First-principles data

compound & symmetry & functional & result \\
\hline
trigonal CuTe & #164 & r²SCAN+rVV10 & energy above competing phases 8 meV/atom; states at Fermi level 0.52 per eV per atom \\
RbSeO2F & Cc & r2SCAN & calculated band gap 3.44 eV \\